DFT results

Si-II, neutral Si vacancy (v_Si), 32 atoms per supercell
functional: SCC-DFTB (tight binding)
density of states within about 0.4 eV of the Fermi level: 0.404 states/eV per atom

NiAs-type CrTe [P63/mmc], I substituting for Te, 5.56% I
functional: LDA
density of states within about 0.4 eV of the Fermi level: 0.673 states/eV per atom
spin polarisation near the Fermi level: 31.97 %
net spin moment of the cell: 63.97 μB
largest spin moment on one atom: 3.433 μB

orthorhombic Ni5Al3 [Cmmm], biaxial ε∥ = -2% on (001) ≡ {110}_tet
functional: PBE
density of states within about 0.4 eV of the Fermi level: 0.459 states/eV per atom

rhombohedral Ti4C3N [R-3m], neutral missing C atom (v_C) (site 1 of 2), 32 atoms per supercell
functional: PBEsol
density of states within about 0.4 eV of the Fermi level: 0.272 states/eV per atom